Calculated properties

The (001) face of BaVO2(AsO4) (space group P21/c) (outermost layer O, subsurface BaV) was studied in r2SCAN, where its calculated band gap at the surface equals 2.82 eV. The (010) face of γ-SeO2 (outermost layer a half layer of O, subsurface Se (out of SeO), O (out of SeO), O, a half layer of O and Se, from the bulk band edges) was studied in r2SCAN+rVV10, where its ionisation energy equals 8.17 eV. A selenium monovacancy in ordered Mg0.75Hg0.25Se (space group Pmn21) (crystallographic site 2a located at 0, 0.18, 0.37) was studied in HSE06 (remark: further charges may be stable), where its (+2/0) thermodynamic transition level above the valence band edge equals 1.44 eV and its (+2/0) thermodynamic transition level below the conduction band edge equals 1.13 eV. Oxygen vacancy (V_O) diffusion in LaCrOS2 (space group Pnma) (ion charge: -2, path: the easiest) was studied in HSE06 on a learned potential's paths, where its migration barrier equals 1.29 eV. Within HSE06, the complex formed by a substitutional fluorine impurity at the carbon site and a substitutional nitrogen impurity at the carbon site in 4H-SiC is found to have a binding energy of the complex (E_F = E_v + E_g/2, positive means attraction) of -0.26 eV, a binding energy of the complex (n-type limit, E_F = E_c, positive means attraction) of 1.34 eV and a binding energy of the complex (neutral pair from neutral constituents, positive means attraction) of 1.33 eV. Within r2SCAN+rVV10, CuRe2O8 (space group P-1) is found to have a V/N of 15.1 Å3/atom. Within r2SCAN+rVV10 with HSE06 band edges, a potassium-on-neodymium antisite in KNdS2 (space group R-3m) (in the growth regime where the defect forms most readily) (remark: further charges may be stable) is found to have a defect formation energy E^f for a mid-gap Fermi level of 0.70 eV. The (010) surface of Sr2InAlS5 (space group Cmc21) (ending in InS over S, from the bulk band edges) was studied in r2SCAN, where its electron affinity (EA) equals 3.74 eV. The (100) face of W2RhIr5 (space group Amm2) (outermost layer WIr3, subsurface WRhIr2) was studied in r2SCAN, where its electron work function equals 5.43 eV. Within r2SCAN with HSE06 band edges, a barium monovacancy in Ba2ScO3F (space group I4mm) (crystallographic site 2a located at 0, 0, 0) is found to have an unpaired electron count at charge +2 of 0.00, an unpaired electron count at charge -1 of 1 and an unpaired electron count at charge -2 of 0.00. The (011) face of Cs3HgCl5 (space group Pnma) (outermost layer Cl, subsurface Cl and Hg) was studied in r2SCAN+rVV10, where its tensile surface stress τ averaged over in-plane directions equals 0.1 N/m. Within HSE06, the (101) face of CaMgSi (space group Pnma) (outermost layer CaSi, subsurface Ca, from the bulk band edges) is found to have an electron affinity (EA) of 2.65 eV. Within r2SCAN with HSE06 band edges, interstitial W in zinc-blende GeSi (space group F-43m) is found to have a free-to-bound emission linewidth at 300 K (electron capture in charge state +1) of 0.18 eV. Within r2SCAN, the (100) face of BaZn13 (space group Fm-3c) (outermost layer 2 Zn, subsurface 2 Zn and 5 Zn) is found to have an electron work function of 4.49 eV. Within r2SCAN+rVV10, GeAs2Te4 (space group R-3m) is found to have a shortest As–Te distance of 2.83 angstrom and a shortest Ge–Te distance of 2.93 angstrom. Mg on In's site next to Ti on In's site in bixbyite In2O3 (space group Ia-3) was studied in HSE06, where its binding energy of the complex ((Mg_In-Ti_In)^• formed from Mg_In^× + Ti_In^•, positive means attraction) equals 0.12 eV and its binding energy of the complex ((Mg_In-Ti_In)^× formed from Mg_In′ + Ti_In^•, positive means attraction) equals 0.43 eV. A self-trapped hole in CsSeCN (space group Pnma) was studied in r2SCAN+rVV10, where its polaron stabilization energy equals 0.38 eV, its level energy relative to the VBM (E − E_VBM) equals 1.09 eV, its distortion energy E_dist equals 0.71 eV and its hopping barrier equals 0.04 eV. Within r2SCAN+U, the (10-10) face of CaCo2F6 (space group P-31m) (outermost layer CoF2, subsurface CaF2, from the bulk band edges) is found to have an ionisation energy of 6.20 eV. MoTeSe (space group P-3m1) was studied in r2SCAN+rVV10, where its hull distance equals 29 meV atom⁻¹, its cohesion energy equals 4.24 eV/atom, its density equals 7.25 g/cm³ and its formation energy with SOC equals -0.495 eV/atom. The (111) face of NiGaCr4Se8 (space group F-43m) (outermost layer Cr, subsurface Ni) was studied in r2SCAN, where its electron work function equals 3.92 eV. A substitutional oxygen impurity at the nitrogen site in β-Si3N4 (space group P63/m) was studied in HSE06 (remark: shallow levels aren't counted), where its highest stable charge state equals 1 e. Within r2SCAN+rVV10, the (010) face of In2SiS3 (space group P-1) (outermost layer In, subsurface InS2) is found to have a tensile surface stress τ averaged over in-plane directions of -0.1 N/m. Within r2SCAN with HSE06 band edges, As on N's site in wurtzite AlN (space group P63mc) (in the growth that favours it most) is found to have a defect formation energy E^f for a mid-gap Fermi level of 3.72 eV. The (111) face of half-Heusler MgAuSn (outermost layer Mg, subsurface Au) was studied in r2SCAN, where its electron work function equals 3.06 eV.